MgNiO₂(112̄0) surface (space group No. 166), 4.5 Å thick by GGA-PBEsol => average nearest-neighbor distance 1.981 angstrom, slab thickness between the outermost nuclei 2.893 angstrom, shortest interatomic contact 1.926 angstrom
alpha-quartz SiO₂(0001) surface (space group No. 152), 9.1 Å thick by GGA-PBEsol => average nearest-neighbor distance 1.593 angstrom, slab thickness between the outermost nuclei 8.165 angstrom, shortest interatomic contact 1.520 angstrom
tetragonal FeTe (space group No. 129), two-dimensional (2D) nanosheet, 4L by PBE+D3(BJ) => average nearest-neighbor distance 2.558 angstrom, thickness between the outermost atoms 22.52 angstrom, average interlayer distance d 6.280 angstrom
KScO2 (space group R-3m), (11-20) surface, 4.8 Å film by LDA => average nearest-neighbor distance 2.172 angstrom, slab thickness between the outermost nuclei 3.710 angstrom, shortest interatomic contact 1.961 angstrom
Bi₂Sb₂SeSTe₄, two-dimensional (2D) nanosheet by r²SCAN => average nearest-neighbor distance 2.924 angstrom, thickness between the outermost atoms 7.143 angstrom, a-axis length 4.238 angstrom, lattice parameter b 7.379 angstrom, mean separation ⟨d⟩ between selenium and its 6 closest neighbors 3.057 angstrom, mean separation ⟨d⟩ between sulfur and its 6 closest neighbors 3.015 angstrom
2H-Ag(0001) surface, 7.1 Å thick by r²SCAN => average nearest-neighbor distance 2.888 angstrom, slab thickness between the outermost nuclei 4.733 angstrom, shortest interatomic contact 2.888 angstrom
Ti₂N(001) surface (space group No. 141), 8.7 Å thick by LDA => average nearest-neighbor distance 2.025 angstrom, slab thickness between the outermost nuclei 6.749 angstrom, shortest interatomic contact 1.996 angstrom
MgSnO₂(010) surface (space group No. 11), 3.5 Å thick by GGA-PBEsol => average nearest-neighbor distance 2.003 angstrom, slab thickness between the outermost nuclei 1.825 angstrom, shortest interatomic contact 1.961 angstrom